Computed values

orthorhombic BiF₃, +2% isotropic strain within the (001) plane by LDA (VWN) → theoretical smallest direct gap 5.162 eV
PbSnBr6 [R3] by PBE+D3(BJ) → atomic volume 34.1 Å³ per atom
TaNbN [P3m1] by PBE → formation energy from the elements -0.83 eV atom⁻¹
BaPb₂Sb₂ [Cmc2₁] by PBE+D3 (remark: doubtful: it relaxed to a cell whose proportions differ from the given one's by over 8%) → density of states within about 0.2 eV of the Fermi energy 0.128 states/eV per atom
CuMnSeTe [R3m] by PBEsol (remark: not the ground state) → atomic volume 18.9 Å³ per atom
AlN, 2D sheet, uniaxially strained by +1.6% along a shortest lattice vector, transverse dimensions unchanged by PBEsol → strain energy E_s 4.725 meV per atom, uniaxial stress as force per unit width (positive for tension) 2.250 N/m
zinc-blende SnC by HSE06@PBE → theoretical bandgap energy 1.55 eV
CoPdGe₂ [P2₁], -2% isotropic strain within the (001) plane by vdW-DF-cx → density of states within about 0.2 eV of the Fermi energy 0.510 states/eV per atom
Ga3AlSbPAs2 [Pm], +1.5% biaxial strain in the (001) plane, other dimensions held by PBEsol → strain energy E_s 5.022 meV per atom, ⟨σ_∥⟩ (tension positive) 2.343 GPa
Rb₄PtPd [R3̄m] by PBEsol → elastic stiffness constant C13 9.92 GPa, elastic stiffness constant C33 19.07 GPa, elastic stiffness constant C44 7.34 GPa, ν_H 0.301, longitudinal sound velocity v_l (polycrystalline) 2.178 km/s, transverse acoustic velocity v_T in polycrystalline form 1.162 km/s
ordered LiCl₀.₅I₀.₅ [P3m1] by PET-MAD-S 1.6 (machine-learned potential) (remark: without LO-TO splitting) → maximum zone-center phonon frequency (no LO-TO splitting) 390 1/cm
AlNbO₄ [P2₁/c], at p = 6 GPa by r2SCAN → theoretical smallest direct gap 2.612 eV
RuIrO₃ [R3c] by PBE → atomic volume 11.0 Å³ per atom
ordered Ga₀.₈In₀.₂P₀.₈As₀.₂ [R3m] by r2SCAN → theoretical smallest direct gap 1.273 eV
LuTaO₄ [P4̄m2] by LAK (remark: doubtful: it includes the strain energy of another functional's geometry) → formation energy from the elements -3.49 eV atom⁻¹
ordered PtGe₀.₁₂₅Si₀.₈₇₅ [Pm] by PET-OMat-S (machine-learned potential) → lowest optical-branch frequency at the BZ center (negative for an imaginary mode) -33.52 1/cm